rhombohedral GaAl2B2N5 in R3m, No. 160 was studied in PBEsol, where its ε_s equals 11.